Computed values

## (001) GdP5 surface in P2_1/m, 15.5 Å film
r²SCAN results
remark: doubtful: the cells may differ in a second way, such as a distortion that only some of them made, so their differences needn't come from the stated change
net magnetic moment: 1.17 μB per atom

## RhZrMg in Pnma
r²SCAN results
lattice constant a: 5.619 Å
lattice constant b: 4.729 Å
lattice constant c: 8.201 Å

## CdZn4Se4Te in Cm
HSE results
calculated widest gap near the Fermi level: 0.670 eV
calculated gap between filled and empty levels: 0.670 eV

## Cu2TeBr6 in R-3, 2D sheet, 2 layers
r²SCAN+D3(BJ) results
electron affinity: 4.54 eV

## (110) SnSiGe2 surface in Imm2, 11.8 Å film, hydrogen-capped
HSE results
electron affinity: 3.27 eV

## In4Al4As5PSb2 in P1
HSE results
volume: 26.6 Å³ per atom

## Si3C in P-6m2
PET-OMat-S (machine-learned potential) results
volume: 15.1 Å³ per atom

## NiCsC2N2Br in I4/mmm, neutral nitrogen-site vacancy (VN), 28-atom cell
DFT-LDA results
net spin moment of the cell: 3 μB
largest spin moment on one atom: 1.333 μB

## AgBSe2, (110) film, about 8 Å thick (on the ordered crystal's own axes), with S for the outermost Se
GGA-PBEsol results
calculated band gap: 1.68 eV

## PtY2Te in R3m
GGA-PBEsol results
remark: without LO-TO splitting
highest zone-center phonon frequency: 191 cm⁻¹

## monoclinic FeNa3F6, neutral hydrogen interstitial (H_i), 40-atom cell
r²SCAN results
largest shift of a host atom: 0.433 Å

## ScGe3 in Cmcm
GGA-PBEsol results
volume: 18.0 Å³ per atom

## Hf2CaBaO6 in Imm2
r²SCAN results
calculated widest gap near the Fermi level: 4.663 eV
calculated gap between filled and empty levels: 4.663 eV

## (100) MgBaS2 surface in Pmmn, 12.5 Å film
r²SCAN results
surface energy: 0.65 J/m²

## Al3PAs2 in C2, neutral aluminum-site vacancy (VAl) (site 3 of 3), 48-atom cell, from the pure elements
r²SCAN+rVV10 results
remark: doubtful: it includes the strain energy of another functional's geometry
formation energy: 4.97 eV

## (110) Au2CaBa surface in Fm-3m, 8.0 Å film
DFT-LDA results
surface energy: 0.80 J/m²

## α-cristobalite SiO2
PBE0 results
calculated widest gap near the Fermi level: 8.278 eV
calculated gap between filled and empty levels: 8.278 eV
expt.: SiO2 (phase not stated): band gap = 9.0 eV (300 K)

## Pb7S6Se in R-3
r²SCAN results
lattice constant a: 11.23 Å
lattice constant c: 10.41 Å

## W2S3Te in P2/m
r²SCAN+D3(BJ) results
mean electron effective mass: 0.55 electron masses

## GaRhV6 in Pm-3, neutral vanadium-site vacancy (v_V), 32-atom cell, from the pure elements
r²SCAN+SOC results
formation energy: 2.63 eV

## (110) CoFe7 surface in Fmmm, 7.9 Å film
EAM (force field) results
surface energy: 1.35 J/m²

## (001) NiIr2O6 surface in P4_2/mnm, 13.9 Å film
GGA-PBEsol results
density of states within about 0.2 eV of the Fermi level: 0.602 states/eV per atom
spin polarisation near the Fermi level: -5.87 %
largest spin moment on one atom: 1.207 μB

## (11-20) PbHgO3 surface in R-3, 11.6 Å film
DFT-LDA results
ionization potential: 6.82 eV

## Ni2LaAsN in Cmcm
r²SCAN results
density of states within about 0.4 eV of the Fermi level: 0.653 states/eV per atom